Simulation summary

10-nm-thick Ca-doped Ga17In19N36 by VASP (PBE+U) => defect energy level relative to the valence band maximum 0.4944 eV, E_b (electron capture) 0.246 eV, log10 of the SRH recombination lifetime -6.73 s, base-10 logarithm of the internal quantum efficiency at 10 A·cm⁻² 1.76 %
Ba in 8 nm of Al5Ga17In14N36 by VASP (HSE06 on PBE+U geometries) => defect energy level relative to the valence band maximum 1.126 eV, E_b (electron capture) 0.126 eV, log10 of the SRH recombination lifetime -8.39 s, base-10 logarithm of the internal quantum efficiency at 10 A·cm⁻² -0.384 %
impurity atom of calcium in the Al14Ga22N36 lattice by VASP (HSE06 on PBE+U geometries) => defect energy level relative to the valence band maximum 0.9727 eV, energy barrier for hole capture 0.112 eV, log10(c_p) -6.61 cm³/s, peak temperature in deep level transient spectroscopy 438 K
impurity atom of magnesium in the Al25Ga6In5N36 lattice by VASP (PBE+U) => defect energy level relative to the valence band maximum 0.4860 eV, log10(c_p) -5.34 cm³/s, energy of the luminescence band 2.79 eV, electron radiative capture coefficient 0.378 10⁻¹³ cm³/s
20-nm-thick Ca-doped Ga25In11N36 by VASP (PBE) => defect energy level relative to the valence band maximum 0.1708 eV, log10 of the SRH recombination lifetime -5.09 s
mercury in a 700 nm film of Ga21In15N36 with a doping density of 1×10^17 cm^-3 by VASP (PBE) => defect energy level relative to the valence band maximum 0.2742 eV, log10 of the SRH recombination lifetime -5.30 s, η 19.5 %
Ba-O defect in Ga35In1N36 by HSE06 with charge correction, and PBE+U band edges corrected to HSE06 => defect energy level relative to the valence band maximum 0.8621 eV, energy of the luminescence band 1.83 eV
impurity atom of barium in the Al16Ga20N36 lattice by VASP (PBE+U) => defect energy level relative to the valence band maximum 1.457 eV, log10(c_p) -11.3 cm³/s, peak temperature in deep level transient spectroscopy 737 K, electron radiative capture coefficient 0.130 10⁻¹³ cm³/s
impurity atom of antimony in the GaN lattice by VASP (PBE+U) => defect energy level relative to the valence band maximum 0.8243 eV, energy barrier for hole capture 0.306 eV, peak temperature in deep level transient spectroscopy 472 K, energy of the luminescence band 2.20 eV
10-nm-thick Ba-doped Ga18In18N36 by VASP (HSE06 on PBE+U geometries) => defect energy level relative to the valence band maximum 1.116 eV, E_b (electron capture) 0.000740 eV, log10 of the SRH recombination lifetime -9.87 s
10-nm-thick Ca-doped Ga20In16N36 by VASP (PBE+U) => defect energy level relative to the valence band maximum 0.4694 eV, log10 of the SRH recombination lifetime -4.09 s, IQE at J = 1000 A/cm² 47.1 %
impurity atom of calcium in the Al17Ga19N36 lattice by VASP (PBE+U) => defect energy level relative to the valence band maximum 0.9893 eV, log10(c_p) -6.69 cm³/s, energy of the luminescence band 2.75 eV, electron radiative capture coefficient 0.188 10⁻¹³ cm³/s
Sr-O defect in Al5Ga31N36 by HSE06 with charge correction, and PBE+U band edges corrected to HSE06 => defect energy level relative to the valence band maximum 0.6640 eV, energy of the luminescence band 2.39 eV
impurity atom of magnesium in the Al10Ga20In6N36 lattice by VASP (PBE+U) => defect energy level relative to the valence band maximum 0.2136 eV, log10(c_p) -5.32 cm³/s, energy of the luminescence band 2.31 eV, electron radiative capture coefficient 0.505 10⁻¹³ cm³/s
Sb in Al6Ga30N36 by VASP (HSE06 on PBE+U geometries) => defect energy level relative to the valence band maximum 1.304 eV, energy barrier for hole capture 0.666 eV, energy of the luminescence band 1.98 eV, electron radiative capture coefficient 2.18 10⁻¹³ cm³/s
Ba-O defect in GaN by VASP (HSE06 on PBE+U geometries) => defect energy level relative to the valence band maximum 0.8766 eV, log10(c_p) -7.82 cm³/s, electron radiative capture coefficient 1.04 10⁻¹³ cm³/s
Li-S defect in Al6Ga30N36 by VASP (PBE+U) => defect energy level relative to the valence band maximum 1.120 eV, peak temperature in deep level transient spectroscopy 491 K, energy of the luminescence band 1.97 eV, electron radiative capture coefficient 0.240 10⁻¹³ cm³/s
impurity atom of carbon in the Ga32In4N36 lattice by VASP (PBE+U) => defect energy level relative to the valence band maximum 0.7991 eV, energy barrier for hole capture 0.127 eV, log10(c_p) -5.92 cm³/s, electron radiative capture coefficient 0.480 10⁻¹³ cm³/s
Sr-O defect in Al18Ga18N36 by HSE06 with charge correction, and PBE+U band edges corrected to HSE06 => defect energy level relative to the valence band maximum 0.8940 eV